Calculated properties

Formula	Symmetry	Theory	Remark	Result
HfGeN2O	I4mm, No. 107	DFT-PBEsol	-	shear modulus (Hill average) 34.24 GPa; Young's modulus (Hill average) 95.42 GPa; elastic constant C11 169.6 GPa; elastic constant C12 160.8 GPa; elastic constant C13 97.20 GPa; elastic constant C33 301.9 GPa
CaCu3	R-3m	PET-OMat-S (machine-learned potential)	-	shear modulus (Hill average) 25.39 GPa; Young's modulus (Hill average) 66.50 GPa; elastic constant C11 134.1 GPa; elastic constant C12 59.85 GPa; elastic constant C13 23.82 GPa; elastic constant C33 76.36 GPa
BaSnSb2O8	P-3m1	DFT-PBEsol	-	shear modulus (Hill average) 19.72 GPa; Young's modulus (Hill average) 53.34 GPa; elastic constant C11 118.2 GPa; elastic constant C12 71.03 GPa; elastic constant C13 25.74 GPa; elastic constant C33 84.66 GPa
NaLi2N9	C2/m	PET-OMAD-S (machine-learned potential)	-	shear modulus (Hill average) 12.83 GPa; Young's modulus (Hill average) 34.30 GPa; highest zone-centre vibration of the computed cell 2222 cm⁻¹; energy of mixing from LiN3 and NaN3 in the C2/m structure 7.143 meV/atom; Poisson's ratio (Hill average) 0.337; longitudinal speed of sound in a polycrystal 5.266 km/s
InPt2TiCa	I-4m2, No. 119	PET-MAD-S 1.6 (machine-learned potential)	-	shear modulus (Hill average) 27.51 GPa; Young's modulus (Hill average) 75.70 GPa; elastic constant C11 117.0 GPa; elastic constant C12 83.65 GPa; elastic constant C13 90.61 GPa; elastic constant C33 174.0 GPa
V3TiZr2O2	Imm2, No. 44	PET-OMat-S (machine-learned potential)	doubtful: the cell is unstable against strain in DFT	shear modulus (Hill average) 30.88 GPa; Young's modulus (Hill average) 84.59 GPa; Poisson's ratio (Hill average) 0.369; longitudinal speed of sound in a polycrystal 5.086 km/s; transverse speed of sound in a polycrystal 2.314 km/s; elastic Debye temperature 315.3 K
NiSc2InMg	Cmcm, No. 63	MACE-MPA-0 (machine-learned potential)	-	shear modulus (Hill average) 29.96 GPa; Young's modulus (Hill average) 77.23 GPa; highest zone-centre vibration of the computed cell 232.0 cm⁻¹; Poisson's ratio (Hill average) 0.289; longitudinal speed of sound in a polycrystal 4.603 km/s; transverse speed of sound in a polycrystal 2.508 km/s
ordered SnS0.25Se0.5Te0.25	C2/m, No. 12	PET-OMAD-S (machine-learned potential)	-	shear modulus (Hill average) 23.48 GPa; Young's modulus (Hill average) 60.88 GPa; Poisson's ratio (Hill average) 0.297; longitudinal speed of sound in a polycrystal 3.631 km/s; transverse speed of sound in a polycrystal 1.953 km/s; elastic Debye temperature 217.1 K
Ga6RhSr	P4/mmm, No. 123	PET-MAD-S 1.6 (machine-learned potential)	-	shear modulus (Hill average) 32.99 GPa; Young's modulus (Hill average) 85.94 GPa; elastic constant C11 127.9 GPa; elastic constant C12 31.48 GPa; elastic constant C13 55.88 GPa; elastic constant C33 110.3 GPa
ZnC2N2S2	C2/m, No. 12	rVV10	-	shear modulus (Hill average) 10.72 GPa; Young's modulus (Hill average) 28.05 GPa; highest zone-centre vibration of the computed cell 2108 cm⁻¹; Poisson's ratio (Hill average) 0.309
ordered In0.2Ga0.8P0.6As0.4	Imm2, No. 44	PET-OMAD-S (machine-learned potential)	-	shear modulus (Hill average) 36.51 GPa; Young's modulus (Hill average) 93.06 GPa; Poisson's ratio (Hill average) 0.274; Vickers hardness (empirical estimate) 5.514 GPa; longitudinal speed of sound in a polycrystal 4.959 km/s; transverse speed of sound in a polycrystal 2.765 km/s
CsK2As	Fm-3m	DFT-PBEsol	-	shear modulus (Hill average) 8.74 GPa; Young's modulus (Hill average) 22.09 GPa; elastic constant C11 24.38 GPa; elastic constant C12 11.18 GPa; elastic constant C44 10.55 GPa
Ni2IrRu3	P3m1, No. 156	DFT-HSE06	-	shear modulus (Hill average) 140.9 GPa; Young's modulus (Hill average) 365.9 GPa; elastic constant C11 539.2 GPa; elastic constant C12 202.3 GPa; elastic constant C13 179.2 GPa; elastic constant C33 522.4 GPa
SnTi3C	Pm-3m, No. 221	PET-OMat-S (machine-learned potential)	-	shear modulus (Hill average) 45.16 GPa; Young's modulus (Hill average) 122.7 GPa; elastic constant C11 199.8 GPa; elastic constant C12 117.2 GPa; elastic constant C44 47.93 GPa; Poisson's ratio (Hill average) 0.359
ordered Ca2Si0.5Ge0.5	R-3m, No. 166	PET-OMAD-S (machine-learned potential)	-	shear modulus (Hill average) 20.99 GPa; Young's modulus (Hill average) 53.20 GPa; elastic constant C11 64.83 GPa; elastic constant C12 23.03 GPa; elastic constant C13 26.56 GPa; elastic constant C33 61.18 GPa
Fe2Mn2YLaP4	C222, No. 21	MACE-MPA-0 (machine-learned potential)	-	shear modulus (Hill average) 68.11 GPa; Young's modulus (Hill average) 173.7 GPa; Poisson's ratio (Hill average) 0.275; longitudinal speed of sound in a polycrystal 5.850 km/s; transverse speed of sound in a polycrystal 3.258 km/s; elastic Debye temperature 439.6 K